Computed values

| Formula | Space group | Case | Method | Remark | Result |
|---|---|---|---|---|---|
| NbVRu$_{4}$Zn$_{2}$ | P4/mmm, no. 123 | -0.5% uniaxial strain along [110] | r2SCAN | - | computed band gap 0.0 eV |
| Mn$_{3}$PtPdNi$_{7}$ | Pmmm, no. 47 | at 1.5 GPa | SOGGA | - | volume 11 Å³/atom |
| ScVCu$_{4}$Ga$_{2}$ | P4/mmm, no. 123 | - | PBEsol | not the ground state | volume 14 Å³/atom |
| RaSrCaFeO$_{6}$ | F$\bar{4}$3m, no. 216 | - | r²SCAN+rVV10 | - | density of states within about 0.2 eV of the Fermi level 0.411 states/eV per atom; spin polarisation near the Fermi level -99.93 %; largest spin moment on one atom 2.378 μB |
| WMn$_{2}$Al | P4/mmm, no. 123 | - | PBEsol | - | energy of formation -0.2 eV/atom |
| LaY$_{3}$Ag$_{2}$ | P4/mmm, no. 123 | +1.2% uniaxial strain along [110] | r²SCAN+SOC | - | volume 28 Å³/atom |
| Ru$_{2}$NiAl$_{2}$ | I4mm, no. 107 | +2.4% uniaxial strain along [001] | HSE06 | - | density of states within about 0.2 eV of the Fermi level 0.493 states/eV per atom |
| HgGa$_{4}$As$_{4}$Se | R3m, no. 160 | - | r²SCAN-L | - | computed band gap 0.3 eV |
| Zr$_{3}$NbAl$_{2}$C$_{2}$ | P3m1, no. 156 | - | MACE-MPA-0 (machine-learned potential) | - | lowest optical phonon at the zone centre (negative if imaginary) 68.48 cm⁻¹ |
| Ti$_{3}$Ni$_{3}$Si$_{2}$Ge | P$\bar{6}$, no. 174 | - | LDA | - | volume 13 Å³/atom |
| Ti$_{3}$Cu$_{2}$AgS$_{8}$ | R$\bar{3}$m, no. 166 | - | MS-B86bl | doubtful: it includes the strain energy of another functional's geometry | energy of formation -0.8 eV/atom |
| C14H10In2Cl4O4 | P-1 | - | HSE06+D3(BJ) | - | energy of formation -0.5 eV/atom |